Calculated properties

Crystal & System & Theory & Remark & Mean bond distance of the stretching bonds [Å] \\
\hline
bare Si(001)-2×1 & band of the Ge-Si stretch of SiH bonded to two Cl and Ge (mixed with the skeletal bend at SiH bonded to two Cl and Ge; one mode per cell) at the reacting site after the step SiH2Cl2(g) → SiHCl2* + H* (at neighbouring atoms of two dimers in one row (bare Ge and bare Ge)), cell area 2.4 nm² & rev-vdW-DF2 & the product may have lower forms & 2.375 \\
amorphous SiO2 slab bearing 4.1 OH per square nanometer of surface & band of the O-H stretch of weakly hydrogen-bonded OH bonded to Si (one mode per cell) at the reacting site after the step O-H* + Si2Cl6 → O-Si(SiCl3)Cl2* + HCl (SiCl3 = trichlorosilyl), cell area 1.5 nm² & rev-vdW-DF2 & one small patch, and a learned potential made the glass; the product may have lower forms & 0.978 \\